Calculated properties

Q: What does ωB97M-V//ωB97X-D3(BJ) give for gaseous Hf(OMe)2(SMe) (name: (methanethiolato)dimethoxohafnium) (remark: not checked against measurements)?
A: The first adiabatic ionization energy is 6.03 eV.

Task: estimate the ωB97M-V//ωB97X-D3(BJ) result for gaseous Ge(Me-amd) (name: (N,N'-dimethylacetamidinato)germanium) (remark: not checked against measurements).
Answer: first adiabatic ionization energy 5.61 eV